First-principles data

Calculations on P substituting for Sb (site 3 of 4) in In3GaAl2Sb6 in Pmm2 (1 in 24) with PBEsol0 yield a calculated widest gap near the Fermi level of 1.537 eV and a calculated gap between filled and empty levels of 1.537 eV.
With B1WC, we obtain for FrPbF3 in R3c a calculated widest gap near the Fermi level of 4.265 eV and a calculated gap between filled and empty levels of 4.265 eV.
Calculations on a P substitutional on S (PS) in Na2HSI in P2_1/m, #11 (substituted fraction x = 1/8) with DFT-HSE06 yield a calculated widest gap near the Fermi level of 2.053 eV, a calculated gap between filled and empty levels of 1.522 eV and a net spin moment of the cell of 1 μB.
Calculations on rubidium lead bromide (Rb4PbBr6) in R-3c, #167 with DFT-HSE06 yield a calculated widest gap near the Fermi level of 4.818 eV and a calculated gap between filled and empty levels of 4.818 eV.
With DFT-HSE06, we obtain for a Pt substitutional on Cu (PtCu) in beryllium copper iodide (BeCu2I4) in I-42m, #121 (substituted fraction x = 1/10) a calculated widest gap near the Fermi level of 2.005 eV, a calculated gap between filled and empty levels of 1.125 eV, a net spin moment of the cell of 1 μB and a largest spin moment on one atom of 0.654 μB.
Calculations on cesium lithium gallium oxide (Cs2Li3GaO4) in Ibam, #72 with evGW0@r²SCAN yield a calculated widest gap near the Fermi level of 6.473 eV and a calculated gap between filled and empty levels of 6.473 eV.
Calculations on Zn substituting for Au in RbKAuSb in Amm2 (1 in 8) with DFT-r2SCAN yield a calculated widest gap near the Fermi level of 0.940 eV and a calculated gap between filled and empty levels of 0.000 eV.
With DFT-HSE06, we obtain for S substituting for Se (site 7 of 7) in Mg3Zn4Se7 in R3m (1 in 21) a calculated widest gap near the Fermi level of 2.559 eV and a calculated gap between filled and empty levels of 2.559 eV.
With DD-RSH-CAM, we obtain for Zr substituting for Bi (site 2 of 2) in Bi4V2O11 in P-1 (1 in 8) a calculated widest gap near the Fermi level of 4.106 eV, a calculated gap between filled and empty levels of 4.106 eV, a net spin moment of the cell of 1 μB and a largest spin moment on one atom of 0.800 μB.
Calculations on a Hf substitutional on Sn (HfSn) in chalcopyrite ZnSnP2 (substituted fraction x = 1/8) with HSEsol yield a calculated widest gap near the Fermi level of 1.702 eV and a calculated gap between filled and empty levels of 1.702 eV. Measurements on undoped ZnSnP2 (I-42d) find a band gap of 1.66 eV.
With WC, we obtain for a Li substitutional on Cd (LiCd) in magnesium cadmium mercury selenide (Mg2CdHgSe4) in P3m1, #156 (substituted fraction x = 1/4) a calculated widest gap near the Fermi level of 0.865 eV and a calculated gap between filled and empty levels of 0.000 eV.
With vdW-DF2, we obtain for an Au substitutional on Zn (AuZn) (site 4 of 5) in 15R-ZnS in R3m, #160 (substituted fraction x = 1/15) a calculated widest gap near the Fermi level of 1.835 eV and a calculated gap between filled and empty levels of 0.000 eV. Experiment gives undoped ZnS (zincblende, F-43m) a band gap of 3.54 eV (300 K, direct).